First-principles data

When Mn2FePtNi8 (Cm) (-1.6% biaxial strain in the (100) plane) is calculated with PET-OMat-S (machine-learned potential), the average volume per atom is 11.4 A^3/atom.
When Al2Ag2Y (I4/mmm) is calculated with r²SCAN, the average volume per atom is 20.0 A^3/atom.
When PdGdMg2 (I4/mmm) is calculated with r²SCAN, the average volume per atom is 20.6 A^3/atom.
We ran AM05 on MnNaCs2H6 (P-3m1) (ε_biax = -1.5% in the (0001) plane) and found that its average volume per atom is 19.1 A^3/atom.